Computed values

formula; system; method; remark; isotropic ¹⁷O hyperfine coupling [MHz]; principal ¹⁷O hyperfine value (smallest in size) [MHz]; principal ¹⁷O hyperfine value (middle in size) [MHz]; principal ¹⁷O hyperfine value (largest in size) [MHz]
amorphous Ga-Zn oxide (Ga:Zn = 2:1); "O atom (neighbours Ga at 1.99 Å (which has 6 O), Ga at 2.01 Å (4 O), Zn at 2.08 Å (4 O), Ga at 2.17 Å (5 O); 2.62 Å from the defect) at an O vacancy (charge +1; the missing O was bonded to 2 Ga and 1 Zn; nearest metals Ga at 1.7 Å, Ga at 1.8 Å, Zn at 2.1 Å, Zn at 3.1 Å and Ga at 3.3 Å)"; DFT (r2SCAN); "not checked against measurements; a learned potential made the glass; this form is never the stable one in HSE06"; -85.0; -66.0; -67.0; -121
a-InGaZnO (In:Ga:Zn = 3:1:1); "O atom (neighbours Ga at 1.90 Å (which has 5 O), Ga at 1.90 Å (4 O), In at 2.09 Å (4 O); 4.33 Å from the defect) at an O vacancy holding one H (charge 0; as H on metal; the missing O was bonded to 1 In and 3 Zn; nearest metals Zn at 2.0 Å, Zn at 2.0 Å, In at 2.2 Å, Zn at 2.8 Å and In at 3.0 Å)"; DFT (r2SCAN); "not checked against measurements; a learned potential made the glass; it may ionize in a larger cell; this form is never the stable one in HSE06"; -71.4; -63.8; -64.1; -86.2
InGaZnO4 in a low-density amorphous state at 5.24 g/cm³; "O atom (neighbours Zn at 1.95 Å (which has 4 O), Zn at 2.06 Å (4 O), In at 2.13 Å (5 O), In at 2.26 Å (4 O); 3.2 Å from the defect) at an O vacancy holding one H (charge 0; as H on metal; the missing O was bonded to 2 In and 1 Ga; nearest metals Ga at 2.0 Å, In at 2.3 Å, In at 2.9 Å, Ga at 3.0 Å and In at 3.5 Å)"; DFT (r2SCAN); "not checked against measurements; a learned potential made the glass; it may ionize in a larger cell; this form is never the stable one in HSE06"; -105; -96.0; -96.0; -123
a-InGaZnO (In:Ga:Zn = 2:1:2); "O atom (neighbours Ga at 1.86 Å (which has 4 O), Zn at 2.08 Å (4 O), In at 2.22 Å (4 O), In at 2.31 Å (6 O); 4.06 Å from the defect) at an O vacancy holding one H (charge 0; as H on metal; the missing O was bonded to 1 In and 3 Zn; nearest metals Zn at 1.8 Å, Zn at 2.3 Å, Zn at 2.3 Å, In at 3.1 Å and Zn at 3.6 Å)"; HSE06 on r2SCAN geometries; "not checked against measurements; a learned potential made the glass; this form is never the stable one in HSE06"; -37.7; -27.5; -27.6; -58.1
amorphous GaZnO_x (Ga/Zn = 1/1); "O atom (neighbours Ga at 1.90 Å (which has 3 O), Ga at 1.95 Å (4 O), Zn at 1.99 Å (4 O), Zn at 2.15 Å (4 O); 1.58 Å from the defect) at an O vacancy (charge +1; the missing O was bonded to 2 Ga and 1 Zn; nearest metals Ga at 1.6 Å, Ga at 2.0 Å, Zn at 2.4 Å, Zn at 3.1 Å and Zn at 3.2 Å)"; HSE06 on r2SCAN geometries; "not checked against measurements; a learned potential made the glass; this form is never the stable one in HSE06"; -47.9; -37.7; -38.2; -67.6
a-InGaZnO (In:Ga:Zn = 2:3:1); "O atom (neighbours Ga at 1.89 Å (which has 4 O), Ga at 2.03 Å (5 O), Zn at 2.10 Å (4 O), In at 2.41 Å (4 O); 2.1 Å from the defect) at an O vacancy (charge +1; the missing O was bonded to 1 In and 2 Ga; nearest metals In at 1.4 Å, Ga at 2.0 Å, Ga at 2.4 Å, In at 3.3 Å and Zn at 3.5 Å)"; DFT (r2SCAN); "not checked against measurements; a learned potential made the glass; this form is never the stable one in HSE06"; -54.8; -37.4; -37.8; -89.3
a-InGaZnO (In:Ga:Zn = 3:2:1); "O atom (neighbours Ga at 1.88 Å (which has 4 O), Zn at 2.01 Å (4 O), In at 2.38 Å (6 O), In at 2.51 Å (6 O); 3.45 Å from the defect) at an O vacancy holding one H (charge 0; as H on metal; the missing O was bonded to 4 In; nearest metals In at 2.1 Å, In at 2.1 Å, In at 2.1 Å, In at 2.6 Å and In at 2.9 Å)"; DFT (r2SCAN); "not checked against measurements; a learned potential made the glass; it may ionize in a larger cell; this form is never the stable one in HSE06"; -87.0; -70.0; -71.0; -120
amorphous In-Ga-Zn oxide (In:Ga:Zn = 4:1:1); "O atom (neighbours Ga at 1.85 Å (which has 4 O), Zn at 2.00 Å (5 O), In at 2.24 Å (5 O); 2.35 Å from the defect) at an O vacancy with one H 4.0 Å away (charge 0; as H on metal; the missing O was bonded to 3 In and 1 Ga; the metals nearest to the vacant site are In at 1.8 Å, In at 1.9 Å, In at 2.5 Å, In at 3.3 Å and In at 3.4 Å)"; HSE06 on r2SCAN geometries; "not checked against measurements; a learned potential made the glass; it may ionize in a larger cell; this form is never the stable one in HSE06"; -62.1; -49.9; -50.3; -86.2